We ran ωB97M-V//ωB97X-D3(BJ) on gas-phase decomposition of the Zr(SiH3)4⁻ anion to SiH3⁻ and neutral Zr(SiH3)3 (remark: not checked against measurements) and found that its dissociation energy at 0 K is 3.47 eV.

We ran ωB97M-V//ωB97X-D3(BJ) on the gas-phase dissociation BF3(OH2)⁻ (in loosely held pieces) → BF2(OH2)⁻ (as loosely held pieces) + F (remark: not checked against measurements) and found that its dissociation energy at 0 K is 5.86 eV.

When gas-phase decomposition of the TeO(OH)⁻ anion to OH⁻ and neutral TeO is calculated with ωB97M-V//ωB97X-D3(BJ) (remark: not checked against measurements), the dissociation energy at 0 K is 2.71 eV.

When the gas-phase dissociation PH2Ph⁺ → PH2⁺ + Ph is calculated with ωB97M-V//ωB97X-D3(BJ) (remark: not checked against measurements), the dissociation energy at 0 K is 4.89 eV.